Within DFT-PBEsol, Ti diffusion along the Σ3 (110) twist grain boundary in bcc Mo (remark: the same calculation in r2SCAN missed its lab check) is found to have a Ti_Mo–V_Mo pair migration barrier along [1-12] of 1.24 eV and a Ti_Mo–V_Mo pair migration barrier along [1-1-1] of 1.00 eV.